First-principles data

When O at the Σ5 symmetric tilt grain boundary on the (210) plane with [001] tilt axis in fcc Cu (most stable interstitial site, solute coverage of 1 atom per 0.86 nm²) is calculated with DFT (r2SCAN) (remark: this method missed its lab check), the segregation energy relative to an interstitial site in bulk Cu (negative = favorable segregation) is -1.14 eV.

When oxygen at the coincidence-lattice interface of copper (111) with the nitrogen-terminated (0001) face of WC-type TaN (solute on an Cu site 2.8 Å from the interface, one per 0.66 nm², 4:3 cell match, 30° rotation, TaN strain -0.6% and -0.6%) is calculated with DFT (r2SCAN) (remark: not checked against measurements; an idealized interface, with no sites tried inside the TaN), the segregation energy relative to an interstitial site in bulk Cu (negative = favorable segregation) is 0.15 eV.

When C at the Cu(111)/β-Si3N4(0001) coincidence interface (0.50 nm² of interface per solute atom, surface cell ratio 9:1, relative rotation 0°, residual Si3N4 strain -0.3% / -0.3%) is calculated with DFT (PBEsol) (remark: not checked against measurements; an idealized interface, with no sites tried inside the Si3N4), the min E_seg vs. interstitial solute in bulk Cu (E_seg < 0: segregation favored) is -0.99 eV.

We ran DFT (r2SCAN) on nitrogen at the commensurate interface between Cu(111) and the Ta-terminated (0001) surface of trigonal Ta2N (most stable interstitial configuration, interfacial area of 0.72 nm² per solute, 13:9 surface-cell matching, rotated 13.9°, strains of -1.2% and -1.2% applied to Ta2N) (remark: not checked against measurements; an idealized interface, with no sites tried inside the Ta2N) and found that its segregation energy relative to an interstitial site in bulk Cu (negative = favorable segregation) is -2.63 eV.

We ran RPBE on N at the coincidence interface of Cu(111) with N-terminated TiN(111) (one solute atom per 0.66 nm², matched at 4:3 surface cells, rotated by 30°, TiN strained by -2.4% and -2.4%) (remark: not checked against measurements; an idealized interface, with no sites tried inside the TiN) and found that its min E_seg vs. interstitial solute in bulk Cu (E_seg < 0: segregation favored) is -0.11 eV.

We ran DFT (r2SCAN) on hydrogen at the coincidence-lattice interface of copper (111) with the oxygen-terminated (0001) face of α-quartz SiO2 (solute on the most compressed Cu site, one per 0.66 nm², 4:1 cell match, 0° rotation, SiO2 strain 2.8% and 2.8%) (remark: not checked against measurements; an idealized interface, with no sites tried inside the SiO2; the solute relaxes over 1 Å off that site) and found that its segregation energy relative to an interstitial site in bulk Cu (negative = favorable segregation) is 0.78 eV.

When O at the Cu(111)/Ti(0001) coincidence interface (substituting on the most open Cu site, one solute atom per 0.66 nm², matched at 4:3 surface cells, rotated by 30°, Ti strained by -0.6% and -0.6%) is calculated with DFT (r2SCAN) (remark: not checked against measurements; an idealized interface, with no sites tried inside the Ti; the solute relaxes over 1 Å off that site), the segregation energy relative to an interstitial site in bulk Cu (negative = favorable segregation) is -3.53 eV.

We ran DFT (r2SCAN) on nitrogen at the coincidence interface joining Cu(111) to bcc Ta(110) (areal solute density 1/0.78 nm⁻², commensurate 14:10 surface cells, θ = 10.2°, ε(Ta) = 3.1%, -2.7%) (remark: not checked against measurements; an idealized interface, with no sites tried inside the Ta) and found that its min E_seg vs. interstitial solute in bulk Cu (E_seg < 0: segregation favored) is -4.50 eV.

When the Cu(111)/double-layer graphene coincidence interface containing H (most stable interstitial site, one solute atom per 0.66 nm², matched at 12:13 surface cells, rotated by 16.1°, graphene strained by -1.5% and -1.5%) is calculated with r2SCAN+rVV10 (remark: not checked against measurements; an idealized interface, with no sites tried inside the graphene), the segregation energy relative to an interstitial site in bulk Cu (negative = favorable segregation) is -0.68 eV.

When C at the Cu(111)/Al-terminated wurtzite AlN(0001) coincidence interface (0.72 nm² of interface per solute atom, surface cell ratio 13:9, relative rotation 13.9°, residual AlN strain -2.2% / -2.2%) is calculated with DFT (r2SCAN) (remark: not checked against measurements; an idealized interface, with no sites tried inside the AlN), the min E_seg vs. interstitial solute in bulk Cu (E_seg < 0: segregation favored) is -0.74 eV.

When the Cu(111)/Si-terminated 3C-SiC(111) coincidence interface containing C (0.72 nm² of interface per solute atom, surface cell ratio 13:9, relative rotation 13.9°, residual SiC strain -1.4% / -1.4%) is calculated with DFT (r2SCAN) (remark: not checked against measurements; an idealized interface, with no sites tried inside the SiC), the min E_seg vs. interstitial solute in bulk Cu (E_seg < 0: segregation favored) is -0.34 eV.

We ran r2SCAN+rVV10 on C at the coherent interface of Cu(111) with two sheets of h-BN (most stable interstitial site, one solute atom per 0.66 nm², matched at 1:1 surface cells, rotated by 0°, BN strained by 0.7% and 0.7%) (remark: not checked against measurements; an idealized interface, with no sites tried inside the BN) and found that its segregation energy relative to an interstitial site in bulk Cu (negative = favorable segregation) is -0.27 eV.